{"formula": "triclinic K2Se2O5", "sg": "P1", "xc": "r²SCAN", "density-of-states mass of conduction electrons [mₑ]": 5.1, "conduction-band effective DOS at 300 K [cm^-3]": 2.9e+20, "E_CB2 − E_CB1 [eV]": 0.84, "hole eff. mass [mₑ]": 7.1, "density-of-states mass md* for holes [mₑ]": 7.0, "300 K effective density of valence-band states NV [cm^-3]": 4.7e+20}
{"formula": "trigonal Na3LiZn2H8 (sodium lithium zinc hydride)", "sg": "P-3m1", "xc": "r²SCAN", "density-of-states mass of conduction electrons [mₑ]": 1.7, "conduction-band effective DOS at 300 K [cm^-3]": 5.4e+19, "E_CB2 − E_CB1 [eV]": 0.35, "hole eff. mass [mₑ]": 1.2, "density-of-states mass md* for holes [mₑ]": 4.2, "300 K effective density of valence-band states NV [cm^-3]": 2.2e+20}
{"formula": "monoclinic C11H20AuClN2", "sg": "C2/c", "xc": "r2SCAN+rVV10", "density-of-states mass of conduction electrons [mₑ]": 12, "conduction-band effective DOS at 300 K [cm^-3]": 1e+21, "E_CB2 − E_CB1 [eV]": 0.00, "hole eff. mass [mₑ]": 14, "density-of-states mass md* for holes [mₑ]": 8.4, "300 K effective density of valence-band states NV [cm^-3]": 6.1e+20}
{"formula": "β-RuP4", "sg": "P-1", "xc": "r²SCAN", "density-of-states mass of conduction electrons [mₑ]": 0.86, "conduction-band effective DOS at 300 K [cm^-3]": 2e+19, "E_CB2 − E_CB1 [eV]": 0.27, "hole eff. mass [mₑ]": 0.73, "density-of-states mass md* for holes [mₑ]": 1.7, "300 K effective density of valence-band states NV [cm^-3]": 5.5e+19}
{"formula": "Rb2MoOF5", "sg": "I4mm", "xc": "r2SCAN+U", "density-of-states mass of conduction electrons [mₑ]": 8.7, "conduction-band effective DOS at 300 K [cm^-3]": 6.4e+20, "splitting between the lowest CB and the next like-spin CB [eV]": 0.00, "separation between the spin-up and spin-down conduction band minima [eV]": 0.59, "hole eff. mass [mₑ]": 18, "density-of-states mass md* for holes [mₑ]": 12}
{"formula": "tetragonal LaHO", "sg": "P4/nmm", "xc": "r²SCAN", "density-of-states mass of conduction electrons [mₑ]": 0.68, "conduction-band effective DOS at 300 K [cm^-3]": 1.4e+19, "E_CB2 − E_CB1 [eV]": 0.20, "hole eff. mass [mₑ]": 1.1, "density-of-states mass md* for holes [mₑ]": 1.0, "300 K effective density of valence-band states NV [cm^-3]": 2.7e+19}
{"formula": "tetragonal Li2MgCdBi2 intermetallic", "sg": "P-4m2", "xc": "r2SCAN+rVV10", "density-of-states mass of conduction electrons [mₑ]": 0.027, "conduction-band effective DOS at 300 K [cm^-3]": 1.1e+17, "E_CB2 − E_CB1 [eV]": 0.90, "hole eff. mass [mₑ]": 0.31, "density-of-states mass md* for holes [mₑ]": 0.80, "300 K effective density of valence-band states NV [cm^-3]": 1.8e+19}
{"formula": "monoclinic C16H19BrFeO3", "sg": "P21", "xc": "r2SCAN+rVV10", "density-of-states mass of conduction electrons [mₑ]": 17, "conduction-band effective DOS at 300 K [cm^-3]": 1.8e+21, "E_CB2 − E_CB1 [eV]": 0.00, "density-of-states mass md* for holes [mₑ]": 25, "300 K effective density of valence-band states NV [cm^-3]": 3.1e+21, "splitting of the top two valence bands [eV]": 0.00}
{"formula": "tavorite LiMnPO4F", "xc": "r2SCAN+U", "density-of-states mass of conduction electrons [mₑ]": 5.6, "conduction-band effective DOS at 300 K [cm^-3]": 3.3e+20, "splitting between the lowest CB and the next like-spin CB [eV]": 0.14, "hole eff. mass [mₑ]": 8.7, "density-of-states mass md* for holes [mₑ]": 11, "300 K effective density of valence-band states NV [cm^-3]": 9.4e+20}
{"formula": "tetragonal Ra2MnPaO6 (radium manganese protactinium oxide)", "sg": "I4/mmm", "xc": "r2SCAN+U", "density-of-states mass of conduction electrons [mₑ]": 4.0, "conduction-band effective DOS at 300 K [cm^-3]": 2e+20, "splitting between the lowest CB and the next like-spin CB [eV]": 1.07, "hole eff. mass [mₑ]": 1.2, "density-of-states mass md* for holes [mₑ]": 3.2, "300 K effective density of valence-band states NV [cm^-3]": 1.4e+20}
{"formula": "triclinic C16H30N2NiO10", "sg": "P-1", "xc": "r2SCAN+rVV10", "density-of-states mass of conduction electrons [mₑ]": 15, "conduction-band effective DOS at 300 K [cm^-3]": 1.4e+21, "splitting between the lowest CB and the next like-spin CB [eV]": 0.23, "separation between the spin-up and spin-down conduction band minima [eV]": 0.49, "hole eff. mass [mₑ]": 7.4, "density-of-states mass md* for holes [mₑ]": 5.1}
{"formula": "triclinic C8H11NO2S", "sg": "P-1", "xc": "r2SCAN+rVV10", "density-of-states mass of conduction electrons [mₑ]": 6.0, "conduction-band effective DOS at 300 K [cm^-3]": 3.7e+20, "E_CB2 − E_CB1 [eV]": 0.10, "hole eff. mass [mₑ]": 5.6, "density-of-states mass md* for holes [mₑ]": 4.9, "300 K effective density of valence-band states NV [cm^-3]": 2.7e+20}
{"formula": "monoclinic Rb2PbS2 (rubidium lead sulfide)", "sg": "P21/c", "xc": "r2SCAN+rVV10", "density-of-states mass of conduction electrons [mₑ]": 0.88, "conduction-band effective DOS at 300 K [cm^-3]": 2.1e+19, "E_CB2 − E_CB1 [eV]": 0.23, "hole eff. mass [mₑ]": 2.5, "density-of-states mass md* for holes [mₑ]": 2.0, "300 K effective density of valence-band states NV [cm^-3]": 7.4e+19}
{"formula": "triclinic C2H4N2O4", "sg": "P-1", "xc": "r2SCAN+rVV10", "density-of-states mass of conduction electrons [mₑ]": 12, "conduction-band effective DOS at 300 K [cm^-3]": 1.1e+21, "E_CB2 − E_CB1 [eV]": 0.01, "hole eff. mass [mₑ]": 18, "density-of-states mass md* for holes [mₑ]": 17, "300 K effective density of valence-band states NV [cm^-3]": 1.7e+21}
{"formula": "K2PmYO4", "sg": "P2/m", "xc": "r²SCAN", "density-of-states mass of conduction electrons [mₑ]": 0.87, "conduction-band effective DOS at 300 K [cm^-3]": 2e+19, "E_CB2 − E_CB1 [eV]": 0.08, "hole eff. mass [mₑ]": 2.6, "density-of-states mass md* for holes [mₑ]": 5.4, "300 K effective density of valence-band states NV [cm^-3]": 3.1e+20}
{"formula": "hexagonal YO3H3", "sg": "P63/m", "xc": "r²SCAN", "density-of-states mass of conduction electrons [mₑ]": 0.62, "conduction-band effective DOS at 300 K [cm^-3]": 1.2e+19, "E_CB2 − E_CB1 [eV]": 1.70, "hole eff. mass [mₑ]": 1.3, "density-of-states mass md* for holes [mₑ]": 1.4, "300 K effective density of valence-band states NV [cm^-3]": 4.4e+19}